With EAM (force field), we obtain for D022 TaNi₃ (+1.2% isotropic strain within the (100) plane) an energy relative to the unstrained cell of 2.318 meV/atom and a mean in-plane stress, positive in tension of 2.522 GPa.

With RS-DDH, we obtain for Na₂BaSnO₄ [I4̄2m, no. 121] a computed band gap of 5.36 eV.

Calculations on Mg2SSe [P3m1] with PBEsol yield an energy relative to the R-3m structure of 53.34 meV/atom.

With r2SCAN+rVV10, we obtain for Fe₂CoGe [P4/mmm, no. 123] (-1% isotropic strain within the (100) plane) a volume of 12.0 Å³/atom.

Calculations on MgCdHg₂S₄ [P3m1, no. 156] (in the unit cell of MgCdHg₂Se₄) with HSE06 yield a computed smallest direct gap of 1.026 eV.

With r2SCAN, we obtain for SrSi₂ (strontium disilicide) [P3̄m1, no. 164] a resistivity times mean free path, ρλ (in the basal plane) of 35.03 10⁻¹⁶ Ω m², a resistivity times mean free path, ρλ (along c) of 56.53 10⁻¹⁶ Ω m² and an energy relative to the I41/amd structure of -5.58 meV/atom.

With PBEsol, we obtain for MgCd₃Zn₃Te₇ [R3m, no. 160] a volume of 31.3 Å³/atom.

With HSE06, we obtain for FeCo₂Ga₄ [I4/mmm, no. 139] a net moment of 0.22 μB/atom.

Calculations on MgHfPt₂ [Fm3̄m, no. 225] with LAK yield a volume of 17.4 Å³/atom.

Calculations on LaNbS₄ [I4₁/a, no. 88] with PBEsol yield a volume of 24.0 Å³/atom.

Calculations on Cd₄HgSeTe₄ [I4̄m2, no. 119] with HISS yield a lowest optical phonon at the zone centre (negative if imaginary) of 26.38 cm⁻¹.

Calculations on KCaSb [P4/nmm, no. 129] with PBEsol yield a static permittivity of 13.2.

With r2SCAN, we obtain for RaSnCl₆ [R3̄, no. 148] a mean electronic relative permittivity of 3.323, a long-wavelength refractive index (mean over directions) of 1.823 and a birefringence (extraordinary less ordinary index) of 0.072.

With SevenNet-l3i5 (machine-learned potential), we obtain for Sc₆Se₅S [P6̄2m, no. 189] a transverse speed of sound in a polycrystal of 2.701 km/s and an elastic Debye temperature of 329.4 K.

With LDA, we obtain for Ta3VNb2Ru2 [Fmmm] (remark: doubtful: it includes the strain energy of another functional's geometry) an energy of mixing from Ta2NbRu and V2NbRu in the P4/mmm structure of 25.72 meV/atom.

With RPA@r2SCAN, we obtain for TaCoSi [F4̄3m, no. 216] an energy of formation of -0.54 eV/atom.